Relaxed structures from a DFT study of vanadium (V, which isn't a vacancy) on Si's site next to interstitial C in SiC (P63mc)

They can include metastable forms and reference structures, such as a clean host or a free molecule. Learned potentials proposed many of the starting structures, and made any amorphous part.

A periodic cell (C201Si199V, net moment 1 μB), relaxed in DD-r2SCAN (15.1% exact exchange):
401
Lattice="15.3472 0 0 -7.6736 13.291 0 0 0 20.0951" pbc="T T T"
Si 15.344 0 -0.001
Si 10.739 2.656 0.016
Si -0.001 5.317 -0.001
Si 3.068 5.317 -0.002
Si 1.533 7.974 -0.002
Si 4.602 7.974 -0.002
Si 10.741 7.973 -0.001
Si 9.205 10.632 -0.001
C 15.343 -0.001 1.884
C -1.526 2.662 1.871
C 1.535 2.66 1.879
C 4.596 2.659 1.876
C 7.655 2.66 1.865
C 10.737 2.656 1.927
C -3.062 5.324 1.871
C -0.001 5.317 1.884
C 3.067 5.317 1.882
C 6.134 5.316 1.881
C 9.194 5.322 1.867
C -1.534 7.975 1.879
C 1.534 7.974 1.882
C 4.602 7.974 1.882
C 7.669 7.975 1.881
C 10.74 7.973 1.884
C -3.074 10.63 1.881
C -0.004 10.627 1.876
C 3.066 10.63 1.881
C 6.136 10.63 1.881
C 9.204 10.631 1.883
C -4.61 13.289 1.881
C -1.542 13.288 1.879
C 1.526 13.275 1.865
C 4.601 13.277 1.867
Si 9.164 1.747 2.504
Si 0.005 1.773 2.512
Si 3.066 1.771 2.507
Si 6.125 1.77 2.507
Si 12.307 1.751 2.494
Si -1.535 4.431 2.512
Si 1.534 4.431 2.511
Si 4.601 4.429 2.51
Si 7.668 4.426 2.507
Si 10.738 4.467 2.494
Si -3.067 7.093 2.512
Si -0.001 7.089 2.511
Si 3.068 7.088 2.511
Si 6.136 7.087 2.511
Si 9.201 7.089 2.511
Si -4.609 9.745 2.511
Si -1.538 9.745 2.507
Si 1.531 9.746 2.51
Si 4.601 9.746 2.511
Si 7.669 9.745 2.511
Si -6.144 12.403 2.511
Si -3.076 12.402 2.508
Si -0.01 12.396 2.507
Si 3.062 12.404 2.507
Si 6.135 12.4 2.511
C 9.066 1.691 4.348
C 12.403 1.705 4.348
C 10.747 4.574 4.348
C 0.028 1.774 4.4
C 3.065 1.767 4.396
C 6.097 1.765 4.394
C -1.529 4.434 4.409
C 1.539 4.432 4.403
C 4.6 4.429 4.401
C 7.668 4.422 4.401
C -3.055 7.113 4.4
C 0.003 7.093 4.403
C 3.069 7.089 4.402
C 6.135 7.087 4.402
C 9.194 7.101 4.404
C -4.611 9.745 4.401
C -1.542 9.747 4.396
C 1.531 9.745 4.401
C 4.6 9.746 4.402
C 7.669 9.745 4.401
C -6.145 12.401 4.401
C -3.084 12.397 4.398
C -0.028 12.374 4.394
C 3.059 12.406 4.401
C 6.142 12.388 4.404
V 10.757 2.667 4.843
Si 15.345 0.001 5.02
Si 7.635 2.634 5.015
Si -1.501 2.658 5.029
Si 1.549 2.659 5.021
Si 4.587 2.655 5.019
Si -3.053 5.346 5.029
Si 0.009 5.322 5.026
Si 3.072 5.319 5.023
Si 6.136 5.313 5.02
Si 9.198 5.327 5.019
Si -1.528 7.988 5.021
Si 1.537 7.977 5.023
Si 4.603 7.975 5.022
Si 7.667 7.978 5.022
Si 10.742 7.973 5.02
Si -3.077 10.629 5.019
Si -0.012 10.621 5.019
Si 3.064 10.634 5.02
Si 6.138 10.626 5.022
Si 9.203 10.631 5.021
Si -4.612 13.288 5.019
Si -1.552 13.282 5.013
Si 1.493 13.271 5.015
Si 4.607 13.278 5.019
C 11.417 3.048 6.542
C 10.278 2.39 6.799
C 12.26 0.02 6.911
C 15.341 0.001 6.909
C 7.568 2.638 6.905
C -1.392 2.664 6.921
C 1.578 2.659 6.907
C 4.581 2.653 6.906
C 0.027 5.333 6.916
C 3.081 5.321 6.91
C 6.137 5.315 6.908
C 9.216 5.292 6.911
C -2.994 5.438 6.921
C -1.513 8.013 6.907
C 1.544 7.983 6.91
C 4.608 7.978 6.908
C 7.673 7.972 6.908
C 10.74 7.97 6.909
C -3.08 10.628 6.905
C -0.016 10.617 6.906
C 3.067 10.633 6.908
C 6.136 10.635 6.908
C 9.203 10.63 6.907
C 1.464 13.211 6.905
C -4.615 13.285 6.905
C -1.562 13.276 6.902
Si 1.535 0.887 7.536
Si 4.589 0.882 7.533
Si 7.634 0.864 7.534
Si 13.818 0.899 7.548
Si 3.082 3.548 7.54
Si 6.089 3.541 7.537
Si 0.091 3.556 7.547
Si 1.556 6.216 7.539
Si 4.61 6.208 7.536
Si 7.675 6.201 7.536
Si 10.757 6.202 7.548
Si -1.48 6.277 7.547
Si -3.069 8.862 7.536
Si 0.009 8.871 7.54
Si 3.077 8.864 7.536
Si 6.14 8.862 7.538
Si 9.208 8.859 7.535
Si -4.611 11.516 7.534
Si -1.547 11.509 7.533
Si 1.506 11.478 7.537
Si 4.603 11.522 7.536
Si 7.671 11.52 7.535
Si 10.651 0.755 7.555
Si 9.048 3.531 7.555
Si 12.607 3.735 7.61
C 1.535 0.889 9.428
C 4.6 0.886 9.426
C 7.666 0.882 9.427
C 10.736 0.874 9.425
C 13.812 0.893 9.435
C 3.075 3.548 9.431
C 6.131 3.545 9.429
C 9.194 3.545 9.425
C 0.022 3.554 9.437
C 12.316 3.567 9.438
C -1.516 6.218 9.437
C 1.547 6.21 9.43
C 4.609 6.206 9.428
C 7.675 6.203 9.427
C 10.748 6.2 9.435
C -3.067 8.86 9.428
C 0.006 8.865 9.431
C 3.075 8.864 9.428
C 6.141 8.863 9.428
C 9.21 8.86 9.426
C -4.606 11.519 9.426
C -1.538 11.516 9.426
C 1.531 11.513 9.429
C 4.605 11.521 9.427
C 7.673 11.521 9.426
Si 0.002 0.001 10.05
Si 3.068 -0.001 10.048
Si 10.749 2.662 10.01
Si 6.139 5.317 10.049
Si -4.603 7.977 10.05
Si 4.607 7.977 10.049
Si 7.675 7.976 10.048
Si -6.139 10.633 10.047
Si -3.072 10.633 10.048
Si 3.07 10.634 10.049
Si 6.14 10.634 10.048
Si -1.542 13.288 10.048
Si 12.279 -0.001 10.05
Si -1.508 2.66 10.067
Si 1.547 2.66 10.057
Si 4.603 2.657 10.053
Si 7.662 2.653 10.053
Si -3.055 5.339 10.067
Si 0.016 5.327 10.057
Si 3.077 5.32 10.051
Si 9.207 5.319 10.05
Si -1.528 7.986 10.057
Si 1.541 7.98 10.051
Si -0.002 10.633 10.053
Si 1.523 13.285 10.053
C 0.001 0.001 11.933
C 3.069 0 11.932
C 6.137 0 11.933
C 9.207 0 11.933
C 12.278 0.002 11.932
C -1.525 2.661 11.941
C 1.54 2.659 11.938
C 4.605 2.657 11.935
C 7.672 2.658 11.933
C 10.75 2.663 11.907
C -3.063 5.324 11.941
C 0.006 5.321 11.938
C 3.073 5.318 11.934
C 6.141 5.317 11.932
C 9.21 5.317 11.932
C -4.603 7.976 11.933
C -1.532 7.98 11.938
C 1.538 7.978 11.934
C 4.606 7.976 11.932
C 7.675 7.975 11.931
C -6.139 10.633 11.931
C -3.07 10.633 11.932
C -0.001 10.635 11.935
C 3.07 10.635 11.932
C 6.139 10.635 11.931
Si 0.006 1.772 12.567
Si 3.072 1.771 12.564
Si 6.138 1.771 12.563
Si 9.213 1.776 12.552
Si 12.28 1.775 12.555
Si -1.528 4.435 12.567
Si 1.54 4.432 12.565
Si 4.606 4.431 12.562
Si 7.674 4.431 12.56
Si 10.746 4.432 12.555
Si -3.067 7.095 12.567
Si 0.003 7.093 12.565
Si 3.072 7.091 12.562
Si 6.14 7.09 12.56
Si 9.209 7.09 12.561
Si -4.605 9.748 12.561
Si 1.535 9.749 12.562
Si 4.605 9.748 12.56
Si 7.674 9.748 12.56
Si -1.535 9.751 12.564
Si -6.139 12.405 12.561
Si -3.071 12.405 12.561
Si -0.002 12.406 12.563
Si 3.07 12.406 12.56
Si 6.14 12.406 12.561
C 9.211 1.775 14.443
C 12.278 1.775 14.446
C 7.674 4.431 14.449
C 10.744 4.43 14.446
C 6.139 7.089 14.449
C 4.604 9.748 14.449
C 7.673 9.747 14.449
C 3.069 12.406 14.449
C 0.001 1.772 14.454
C 3.07 1.771 14.452
C 6.14 1.772 14.451
C -1.533 4.432 14.453
C 1.537 4.431 14.452
C 4.605 4.431 14.45
C -3.069 7.091 14.454
C 0.001 7.091 14.452
C 3.07 7.09 14.451
C 9.209 7.089 14.45
C -4.605 9.747 14.45
C -1.536 9.749 14.452
C 1.535 9.748 14.45
C -6.139 12.405 14.45
C -3.07 12.405 14.451
C 0 12.407 14.451
C 6.139 12.406 14.45
Si 0 0 15.073
Si 3.069 0 15.072
Si 6.138 0 15.072
Si 9.209 0.002 15.069
Si 12.277 0.002 15.07
Si -1.535 2.659 15.072
Si 1.536 2.658 15.073
Si 4.604 2.658 15.071
Si 7.675 2.659 15.069
Si 10.744 2.659 15.07
Si -3.069 5.317 15.072
Si 0.002 5.318 15.073
Si 3.071 5.318 15.072
Si 6.139 5.317 15.07
Si 9.209 5.316 15.07
Si -4.605 7.976 15.073
Si -1.534 7.977 15.073
Si 1.536 7.976 15.072
Si 4.605 7.976 15.071
Si 7.673 7.975 15.07
Si -6.14 10.633 15.072
Si -3.071 10.634 15.072
Si -0.001 10.634 15.071
Si 3.07 10.634 15.07
Si 6.139 10.633 15.07
C -0.001 0 16.955
C 3.068 -0.001 16.955
C 6.137 -0.001 16.954
C 9.208 0.001 16.953
C 12.276 0.001 16.954
C -1.536 2.659 16.955
C 1.534 2.658 16.955
C 4.603 2.658 16.953
C 7.674 2.658 16.953
C 10.742 2.659 16.953
C -3.07 5.316 16.955
C 0 5.317 16.954
C 3.069 5.317 16.954
C 6.138 5.317 16.951
C 9.208 5.316 16.954
C -4.606 7.975 16.955
C -1.536 7.975 16.955
C 1.535 7.975 16.954
C 4.604 7.975 16.954
C 7.673 7.975 16.953
C -3.071 10.633 16.955
C -0.002 10.633 16.953
C 3.069 10.632 16.951
C 6.138 10.633 16.953
C 9.207 10.633 16.955
Si 1.533 0.886 17.584
Si 4.602 0.886 17.583
Si 7.671 0.885 17.581
Si 10.741 0.888 17.584
Si 13.812 0.886 17.583
Si 0 3.545 17.582
Si 3.069 3.545 17.582
Si 6.137 3.545 17.579
Si 9.209 3.543 17.584
Si 12.275 3.543 17.586
Si -1.534 6.203 17.582
Si 1.535 6.203 17.583
Si 4.603 6.203 17.583
Si 7.671 6.203 17.58
Si 10.742 6.203 17.583
Si -3.071 8.86 17.584
Si 0 8.861 17.582
Si 3.069 8.861 17.583
Si 6.138 8.861 17.582
Si 9.207 8.861 17.584
Si -4.606 11.518 17.584
Si -1.537 11.518 17.583
Si 1.534 11.518 17.579
Si 4.603 11.518 17.58
Si 7.672 11.519 17.584
C 1.532 0.886 19.473
C 4.6 0.886 19.471
C 7.669 0.884 19.468
C 10.74 0.887 19.476
C 13.81 0.886 19.471
C 0 3.546 19.469
C 3.067 3.545 19.47
C 6.133 3.546 19.465
C 9.207 3.542 19.476
C 12.273 3.542 19.479
C -1.534 6.203 19.469
C 1.534 6.203 19.473
C 4.602 6.203 19.472
C 7.668 6.203 19.467
C 10.741 6.202 19.471
C -3.072 8.859 19.473
C -0.001 8.859 19.47
C 3.068 8.86 19.472
C 6.137 8.86 19.471
C 9.206 8.86 19.473
C -4.607 11.518 19.473
C -1.538 11.517 19.471
C 1.533 11.514 19.465
C 4.602 11.515 19.467
C 7.671 11.518 19.473
Si 3.066 -0.001 20.093
Si -1.532 2.66 20.089
Si 1.533 2.659 20.092
Si 4.6 2.659 20.09
Si 7.665 2.658 20.087
Si -3.067 5.319 20.089
Si 6.136 5.316 20.092
Si 9.201 5.319 20.087
Si -1.535 7.974 20.092
Si 7.67 7.974 20.092
Si -3.072 10.631 20.093
Si -0.002 10.63 20.09
Si 3.067 10.631 20.092
Si 6.136 10.631 20.092
Si -1.539 13.29 20.092
Si 1.53 13.284 20.087
Si 4.602 13.285 20.087

A periodic cell (C201Si199V, charge -1), relaxed in DD-r2SCAN (15.1% exact exchange):
401
Lattice="15.3472 0 0 -7.6736 13.291 0 0 0 20.0951" pbc="T T T"
Si 9.213 5.317 -0.002
Si 12.272 5.317 -0.002
Si -0.003 10.638 -0.002
Si 6.141 10.638 -0.002
Si -1.532 13.287 -0.002
Si 7.67 13.287 -0.002
C 3.069 5.317 0.971
C -0.002 0.001 1.886
C 3.069 0.006 1.886
C 6.139 0.001 1.886
C 9.208 0 1.883
C 12.277 0 1.883
C -1.531 2.661 1.883
C 1.544 2.673 1.892
C 4.594 2.673 1.892
C 7.669 2.661 1.883
C 10.742 2.659 1.883
C -3.07 5.316 1.886
C 0.017 5.318 1.892
C 6.121 5.318 1.892
C 9.208 5.316 1.886
C -4.605 7.974 1.884
C -1.53 7.972 1.886
C 1.542 7.96 1.892
C 4.596 7.959 1.892
C 7.668 7.972 1.886
C -6.14 10.634 1.884
C -3.069 10.634 1.884
C 0 10.634 1.886
C 3.069 10.628 1.883
C 6.138 10.634 1.886
C 3.069 5.317 2.355
Si 0.007 1.775 2.51
Si 3.069 1.782 2.522
Si 6.131 1.775 2.51
Si 9.205 1.774 2.508
Si 12.28 1.774 2.508
Si -1.53 4.436 2.51
Si 7.667 4.436 2.51
Si 10.742 4.431 2.513
Si -3.067 7.089 2.51
Si 0.008 7.084 2.522
Si 6.13 7.084 2.522
Si 9.205 7.089 2.51
Si -4.605 9.747 2.509
Si -1.534 9.745 2.51
Si 1.532 9.74 2.51
Si 4.605 9.74 2.51
Si 7.672 9.745 2.51
Si -6.138 12.408 2.51
Si -3.071 12.408 2.51
Si -0.001 12.405 2.513
Si 3.069 12.402 2.508
Si 6.138 12.405 2.513
Si 1.497 4.409 2.618
Si 4.641 4.409 2.618
Si 3.069 7.132 2.618
C -0.001 1.769 4.407
C 3.069 1.777 4.42
C 6.139 1.769 4.407
C 9.207 1.773 4.401
C 12.278 1.773 4.401
C -1.538 4.432 4.407
C 7.676 4.432 4.407
C 10.743 4.431 4.404
C -3.07 7.089 4.404
C 0.003 7.087 4.42
C 6.135 7.087 4.42
C 9.207 7.089 4.404
C -4.605 9.747 4.402
C -1.535 9.747 4.404
C 1.531 9.749 4.407
C 4.607 9.749 4.407
C 7.673 9.747 4.404
C -6.139 12.405 4.404
C -3.071 12.405 4.404
C 0 12.405 4.404
C 3.069 12.405 4.401
C 6.138 12.405 4.404
C 1.5 4.411 4.494
C 4.638 4.411 4.494
C 3.069 7.129 4.494
Si -0.001 -0.001 5.023
Si 3.069 0.001 5.026
Si 6.139 -0.001 5.023
Si 9.208 0 5.02
Si 12.277 0 5.02
Si -1.535 2.659 5.022
Si 7.673 2.659 5.022
Si 10.743 2.658 5.02
Si -3.071 5.317 5.023
Si 9.209 5.317 5.023
Si -4.605 7.975 5.021
Si -1.534 7.974 5.026
Si 7.672 7.974 5.026
Si -6.139 10.633 5.021
Si -3.07 10.633 5.021
Si -0.002 10.634 5.023
Si 3.069 10.633 5.022
Si 6.139 10.634 5.023
Si 1.527 2.647 5.059
Si 4.611 2.647 5.059
Si -0.014 5.316 5.059
Si 3.069 5.317 5.054
Si 6.152 5.316 5.059
Si 1.528 7.987 5.059
Si 4.61 7.987 5.059
C 0 -0.001 6.909
C 6.138 -0.001 6.909
C 9.208 0 6.906
C 12.277 0 6.906
C 1.533 2.648 6.936
C 4.605 2.648 6.936
C -1.535 2.659 6.909
C 7.673 2.659 6.909
C 10.743 2.658 6.906
C -3.071 5.318 6.909
C -0.01 5.321 6.936
C 3.069 5.317 6.936
C 6.148 5.321 6.936
C 9.209 5.318 6.909
C -4.605 7.976 6.907
C -1.538 7.977 6.913
C 1.525 7.981 6.936
C 4.613 7.981 6.936
C 7.676 7.977 6.913
C -6.139 10.633 6.907
C -3.071 10.633 6.907
C -0.002 10.633 6.909
C 3.069 10.633 6.909
C 6.14 10.633 6.909
C -4.605 13.288 6.913
Si 1.535 0.88 7.547
Si 4.603 0.88 7.547
Si 7.673 0.886 7.534
Si 10.743 0.886 7.533
Si 13.812 0.886 7.534
Si -0.002 3.544 7.546
Si 6.14 3.544 7.546
Si 9.208 3.545 7.534
Si 12.277 3.545 7.534
Si -1.541 6.207 7.547
Si 7.679 6.207 7.547
Si 10.743 6.204 7.535
Si -3.072 8.862 7.536
Si -0.007 8.864 7.547
Si 3.069 8.863 7.546
Si 6.145 8.864 7.547
Si 9.209 8.862 7.536
Si -4.605 11.517 7.536
Si -1.536 11.519 7.535
Si 1.533 11.519 7.534
Si 4.605 11.519 7.534
Si 7.674 11.519 7.535
Si 3.069 3.541 7.552
Si 1.531 6.205 7.552
Si 4.607 6.205 7.552
C 1.535 0.881 9.434
C 4.603 0.881 9.434
C 7.673 0.885 9.424
C 10.743 0.886 9.423
C 13.812 0.885 9.424
C -0.002 3.544 9.433
C 3.069 3.543 9.437
C 6.14 3.544 9.433
C 9.209 3.546 9.424
C 12.276 3.546 9.424
C -1.539 6.206 9.434
C 1.533 6.204 9.437
C 4.605 6.204 9.437
C 7.677 6.206 9.434
C 10.743 6.205 9.425
C -3.072 8.862 9.427
C -0.005 8.863 9.434
C 3.069 8.863 9.433
C 6.143 8.863 9.434
C 9.21 8.862 9.427
C -4.605 11.517 9.427
C -1.537 11.518 9.425
C 1.533 11.52 9.424
C 4.605 11.52 9.424
C 7.675 11.518 9.425
Si 9.208 0 10.044
Si 12.277 0 10.044
Si 7.676 2.657 10.044
Si 10.743 2.659 10.044
Si 13.81 2.657 10.044
Si 9.211 5.318 10.047
Si 12.274 5.318 10.047
Si -4.605 7.976 10.048
Si -6.139 10.633 10.048
Si -3.071 10.633 10.048
Si -0.003 10.635 10.047
Si 3.069 10.636 10.044
Si 6.141 10.635 10.047
Si -1.535 13.288 10.047
Si 7.673 13.288 10.047
Si 1.533 2.656 10.05
Si 4.605 2.656 10.05
Si -0.003 5.317 10.05
Si 3.069 5.317 10.051
Si 6.141 5.317 10.05
Si -1.539 7.977 10.051
Si 1.533 7.977 10.05
Si 4.605 7.977 10.05
Si 7.677 7.977 10.051
Si -4.605 13.287 10.051
C 9.208 0.001 11.927
C 12.277 0.001 11.927
C 1.532 2.657 11.93
C 4.606 2.657 11.93
C 7.677 2.656 11.923
C 10.743 2.658 11.927
C 13.808 2.656 11.923
C -0.003 5.316 11.93
C 3.069 5.317 11.929
C 6.141 5.316 11.93
C 9.211 5.317 11.927
C 12.274 5.317 11.928
C -4.605 7.975 11.932
C -1.538 7.977 11.931
C 1.534 7.977 11.93
C 4.604 7.977 11.93
C 7.676 7.977 11.931
C -6.139 10.633 11.932
C -3.07 10.633 11.932
C -0.003 10.636 11.928
C 3.069 10.638 11.923
C 6.141 10.636 11.927
C -4.605 13.288 11.931
C -1.534 13.288 11.927
C 7.672 13.288 11.927
Si -0.006 1.769 12.551
Si 3.069 1.769 12.555
Si 6.144 1.769 12.551
Si 9.209 1.772 12.557
Si 12.276 1.772 12.557
Si -1.541 4.427 12.551
Si 1.535 4.431 12.557
Si 4.603 4.431 12.557
Si 7.679 4.427 12.551
Si 10.743 4.43 12.558
Si -3.071 7.089 12.561
Si -0.004 7.091 12.555
Si 3.069 7.088 12.557
Si 6.141 7.091 12.555
Si 9.209 7.089 12.561
Si -4.605 9.747 12.562
Si -1.535 9.748 12.561
Si 7.673 9.748 12.561
Si 1.534 9.754 12.551
Si 4.604 9.754 12.551
Si -6.14 12.405 12.561
Si -3.069 12.405 12.561
Si 0 12.406 12.558
Si 3.069 12.407 12.557
Si 6.138 12.406 12.558
C -0.011 1.767 14.431
C 3.069 1.769 14.437
C 6.149 1.767 14.431
C 9.211 1.771 14.445
C 12.274 1.771 14.445
C -1.546 4.424 14.431
C 1.534 4.431 14.443
C 4.604 4.431 14.442
C 7.684 4.424 14.431
C 10.743 4.429 14.446
C -3.07 7.088 14.45
C -0.004 7.091 14.437
C 3.069 7.089 14.443
C 6.142 7.091 14.437
C 9.208 7.088 14.45
C -1.535 9.748 14.45
C 7.673 9.748 14.45
C 1.534 9.76 14.431
C 4.603 9.76 14.431
C -6.14 12.405 14.45
C -3.069 12.405 14.45
C 0.001 12.406 14.446
C 3.069 12.409 14.445
C 6.137 12.406 14.446
C -4.605 9.747 14.451
Si 1.522 2.65 15.043
Si 4.616 2.65 15.043
Si -0.015 5.311 15.043
Si 6.152 5.311 15.043
Si 1.533 7.99 15.043
Si 4.605 7.99 15.043
Si 3.069 0.002 15.072
Si 6.141 0 15.069
Si 9.209 0.001 15.07
Si 12.276 0.001 15.07
Si 15.344 0 15.069
Si 7.677 2.656 15.064
Si 10.743 2.658 15.07
Si 13.808 2.656 15.064
Si 3.069 5.317 15.081
Si 9.21 5.315 15.069
Si 12.276 5.315 15.069
Si -4.605 7.974 15.074
Si -1.534 7.974 15.072
Si 7.672 7.974 15.072
Si -6.14 10.634 15.074
Si -3.069 10.634 15.074
Si 0.001 10.636 15.069
Si 3.069 10.638 15.064
Si 6.137 10.636 15.069
C 1.508 2.638 16.901
C 4.63 2.638 16.901
C 7.677 2.656 16.948
C 13.808 2.656 16.948
C -0.032 5.304 16.901
C 6.17 5.304 16.901
C 1.529 8.008 16.901
C 4.609 8.008 16.901
C 3.069 10.638 16.948
C 3.069 0.002 16.956
C 9.209 0.001 16.952
C 12.276 0.001 16.952
C 10.743 2.657 16.952
C 3.069 5.317 16.985
C 9.213 5.315 16.95
C 12.272 5.315 16.95
C -4.605 7.975 16.956
C -1.534 7.974 16.956
C 7.672 7.974 16.956
C -6.14 10.633 16.956
C -3.07 10.633 16.956
C -0.001 10.638 16.95
C 6.139 10.638 16.95
C -1.531 13.288 16.95
C 7.669 13.288 16.95
Si 3.069 3.45 17.511
Si 1.453 6.25 17.511
Si 4.685 6.25 17.511
Si 1.527 0.884 17.585
Si 4.611 0.884 17.585
Si 7.674 0.886 17.582
Si 10.743 0.886 17.582
Si 13.811 0.886 17.582
Si 0.001 3.545 17.567
Si 6.137 3.545 17.567
Si 9.208 3.544 17.582
Si 12.277 3.544 17.582
Si -1.541 6.198 17.585
Si 7.679 6.198 17.585
Si 10.743 6.2 17.584
Si -3.069 8.86 17.587
Si 0.001 8.869 17.585
Si 3.069 8.86 17.567
Si 6.137 8.869 17.585
Si 9.206 8.86 17.587
Si -4.605 11.521 17.587
Si -1.533 11.521 17.584
Si 1.535 11.52 17.582
Si 4.603 11.52 17.582
Si 7.671 11.521 17.584
C 3.069 3.316 19.311
C 1.336 6.317 19.312
C 4.802 6.317 19.311
C 1.515 0.87 19.476
C 4.623 0.87 19.476
C 7.675 0.887 19.472
C 10.743 0.886 19.472
C 13.81 0.887 19.472
C 0.006 3.548 19.461
C 6.132 3.548 19.461
C 9.209 3.542 19.472
C 12.276 3.542 19.472
V 3.069 5.317 19.456
C -1.559 6.194 19.476
C 7.697 6.194 19.476
C 10.743 6.201 19.474
C -3.07 8.861 19.476
C -0.005 8.886 19.476
C 3.069 8.854 19.461
C 6.143 8.886 19.476
C 9.208 8.861 19.476
C -4.605 11.519 19.476
C -1.534 11.52 19.474
C 1.536 11.521 19.472
C 4.602 11.521 19.472
C 7.672 11.52 19.474
Si 3.069 0.008 20.09
Si 9.208 0.001 20.092
Si 12.277 0.001 20.092
Si -1.527 2.663 20.088
Si 1.553 2.664 20.083
Si 4.585 2.664 20.083
Si 7.665 2.663 20.088
Si 10.743 2.658 20.092
Si 0.013 5.33 20.083
Si 6.125 5.33 20.083
Si -4.605 7.974 20.093
Si -1.529 7.971 20.09
Si 1.529 7.957 20.083
Si 4.608 7.956 20.083
Si 7.667 7.971 20.09
Si -6.141 10.634 20.093
Si -3.069 10.634 20.093
Si 3.069 10.624 20.088
